First-principles data

* rhombohedral Bi2Se3, Cr interstitial: r²SCAN+rVV10 Bader charge on Cr for defect charge state q = +3 1.26 e, Bader charge on Cr for defect charge state q = +2 1.15 e, Bader charge on Cr for defect charge state q = +1 1.01 e
* Aurivillius-phase SrBi2Ta2O9 in Cmc21, orthorhombic, Cr substituting for Bi: DFT-r2SCAN Bader charge on Cr for defect charge state q = +3 2.18 e, Bader charge on Cr for defect charge state q = 0 1.86 e, Bader charge on Cr for defect charge state q = -1 1.44 e